Simulation summary

[r2SCAN meta-GGA] orthorhombic LaBiFe2O6 [Pmn2_1]: incompressibility = 145 GPa
[PBEsol+DMFT at 600 K with a fixed double counting, paramagnetic] monoclinic ZrTi5C3 [C2/m]: Eg (DMFT, paramagnetic) = 0.0 eV, DMFT mass renormalization = 1.14, Sommerfeld coefficient γ per formula unit from DMFT = 15.5 mJ/(mol K²), DMFT instantaneous local magnetic moment = 1.58 μ_B, local magnetic moment at long times in dynamical mean-field theory = 0.12 μ_B
[r2SCAN meta-GGA] tetragonal CaMn2Au4 [I4/mmm]: volume = 18.7 Å³/atom
[r2SCAN meta-GGA] tetragonal Pt48B25N20 [P-4] (remark: the magnetic order is undecided): magnetic moment = 0.09 μB per atom
[r2SCAN+rVV10] Y2PtSe4 [P4/mmm]: enthalpy of formation = -1.48 eV/atom
[r2SCAN meta-GGA] hexagonal ZrNb2Fe5 [P6_3mc]: modulus of elasticity in shear = 78 GPa, Young's modulus = 199 GPa
[r2SCAN+rVV10] tetragonal Ga2SiTe5 [I-42d]: density = 5.33 g/cm³, E_hull (compound itself excluded from the hull) = 21 meV atom⁻¹, cohesive energy (E_coh) = 3.18 eV/atom
[r2SCAN meta-GGA] monoclinic Cu4Ti3O8 [P2/m]: modulus of elasticity in shear = 40 GPa, Young's modulus = 109 GPa
[r2SCAN+rVV10] TaNb2Se5 [Cmcm]: enthalpy of formation = -0.95 eV/atom
[HSE06, with r2SCAN's spin-orbit correction] monoclinic In3Te4I [C2], light: sun, lifetime: 1, gap: HSE06, bands: semilocal: calculated absorber band gap in the cell = 1.41 eV
[r2SCAN+rVV10] trigonal Au2SbI [P-3]: density = 9.32 g/cm³, E_hull (compound itself excluded from the hull) = 93 meV atom⁻¹, cohesive energy (E_coh) = 3.01 eV/atom, electronic DOS g(EF) = 0.21 per eV per atom
[r2SCAN+U] monoclinic Cu2O(O2) [P2/c]: maximum magnetic moment on an individual atom = 0.62 μ_B, spontaneous magnetization = 0.00 T, magnetic energy difference ΔE = E_other − EFM (lowest-energy other order) = -55 meV per magnetic atom
[HSE06 hybrid DFT] rhombohedral KLaVWO6 [R-3]: calculated smallest valence-to-conduction band separation at the same k-point = 1.49 eV, density = 6.74 g/cm³
[r2SCAN+U] tetragonal Li2FeMoO4 [I-4m2]: volume = 9.4 Å³/atom
[r2SCAN meta-GGA] cubic CoPd6Te [Fm-3m]: modulus of elasticity in shear = 44 GPa, Young's modulus = 122 GPa
[r2SCAN meta-GGA] Mn2Ni4Al3 [I4/mmm]: maximum magnetic moment on an individual atom = 3.74 μ_B, spontaneous magnetization = 0.00 T, Fermi-level spin polarization magnitude = 0.00 %, magnetic energy difference ΔE = E_other − EFM (lowest-energy other order) = -106 meV per magnetic atom